DFT results

We ran DFT-HSE06 on B6CLi [Amm2] and found that its calculated minimum direct energy gap is 2.35 eV and its calculated band gap with SOC is 2.07 eV.

We ran DFT-r2SCAN on In2LiPaS6 [R3] and found that its calculated minimum direct energy gap is 2.09 eV and its calculated band gap with SOC is 1.90 eV.

When C9H18ClN [P21] is calculated with DFT-HSE06, the calculated minimum direct energy gap is 6.73 eV and the calculated band gap with SOC is 6.71 eV.

We ran DFT-HSE06 on Cs3AuO [P63/mmc] and found that its calculated minimum direct energy gap is 2.44 eV, its calculated band gap with SOC is 2.36 eV and its calculated E_g^dir (with SOC) is 2.36 eV.

When C8H13ClN2O4Pd [P21/m] is calculated with DFT-HSE06, the calculated minimum direct energy gap is 5.42 eV and the calculated band gap with SOC is 5.38 eV.

We ran DFT-HSE06 on Ac2H3Sb [C2/m] and found that its calculated minimum direct energy gap is 1.53 eV, its calculated band gap with SOC is 1.30 eV and its calculated E_g^dir (with SOC) is 1.47 eV.

We ran DFT-HSE06 on K3Sb3Se8U [R-3m] and found that its calculated minimum direct energy gap is 1.69 eV.

When rhodium(III) oxide hydroxide [Pmn21] is calculated with DFT-HSE06, the calculated minimum direct energy gap is 3.20 eV and the calculated band gap with SOC is 2.74 eV.

We ran DFT-HSE06 on Cl6GeNaY [P-31c] and found that its calculated minimum direct energy gap is 5.27 eV and its calculated band gap with SOC is 5.17 eV.

When Tb5Dy3N8 [R-3m] is calculated with DFT-HSE06 (remark: 4f levels left out), the calculated minimum direct energy gap is 0.81 eV.

When AlInSe4Zn [I-4] is calculated with DFT-HSE06, the calculated minimum direct energy gap is 2.47 eV, the calculated band gap with SOC is 2.32 eV and the calculated E_g^dir (with SOC) is 2.32 eV.

When Nb2NiO10Te2 [P-1] is calculated with r2SCAN+U, the calculated minimum direct energy gap is 3.20 eV and the calculated band gap with SOC is 3.14 eV.

When iron(III) phosphinate [R-3] is calculated with DFT-HSE06, the calculated minimum direct energy gap is 4.14 eV.

We ran DFT-r2SCAN on Cs3BiPa2O9 [P-3m1] and found that its calculated minimum direct energy gap is 1.79 eV and its calculated band gap with SOC is 1.38 eV.

When CsLiCe2S4 [Cmcm] is calculated with DFT-HSE06, the calculated minimum direct energy gap is 2.73 eV.

We ran DFT-HSE06 on ZrCuSiAs-type AsLaMnO [P4/nmm] and found that its calculated minimum direct energy gap is 1.77 eV. Measurements on AsLaMnO (P4/nmm) find a band gap of 1.0 eV (approximate).

We ran DFT-HSE06 on F5O2Sb3 [P2/c] and found that its calculated minimum direct energy gap is 4.91 eV, its calculated band gap with SOC is 4.87 eV and its calculated E_g^dir (with SOC) is 4.87 eV.

We ran DFT-HSE06 on Ac2NaNbO6 [P21/c] and found that its calculated minimum direct energy gap is 5.24 eV, its calculated band gap with SOC is 5.07 eV and its calculated E_g^dir (with SOC) is 5.20 eV.

We ran r2SCAN+rVV10 on C20H32Cl2CuN4O12 [P-1] and found that its calculated minimum direct energy gap is 1.51 eV.

When AgAlF5 [Immm] is calculated with DFT-HSE06, the calculated minimum direct energy gap is 2.77 eV.

We ran DFT-HSE06 on Li2NdPmSe4 [P2/m] (remark: 4f levels left out) and found that its calculated minimum direct energy gap is 2.13 eV.

We ran DFT-HSE06 on Sr2MgAsP [Cmc21] and found that its calculated minimum direct energy gap is 1.95 eV and its calculated band gap with SOC is 1.79 eV.

We ran DFT-HSE06 on C4H10Cl2NOP [P21/c] and found that its calculated minimum direct energy gap is 5.94 eV and its calculated band gap with SOC is 5.93 eV.

When BaNi2(PO4)2 [R-3] is calculated with DFT-HSE06, the calculated minimum direct energy gap is 5.60 eV.